PBEsol+DMFT run on half-Heusler TiIrAs finished: largest long-lived d-shell local moment in the paramagnetic state = 0.034 μ_B, largest instantaneous d-shell magnetic moment = 1.539 μ_B
PBEsol+DMFT run on LN-type ZnTiO₃ finished: largest long-lived d-shell local moment in the paramagnetic state = 0.000 μ_B, largest instantaneous d-shell magnetic moment = 1.168 μ_B
PBEsol+DMFT run on Ge1 Hf1 Pd1 (P6₃mc, no. 186) finished: largest long-lived d-shell local moment in the paramagnetic state = 0.015 μ_B, largest instantaneous d-shell magnetic moment = 0.812 μ_B, quasi-particle mass in units of the bare band mass = 1.009
PBEsol+DMFT run on F6 Mn1 Pt1 (R3̄, no. 148) finished: largest long-lived d-shell local moment in the paramagnetic state = 4.880 μ_B, largest instantaneous d-shell magnetic moment = 4.893 μ_B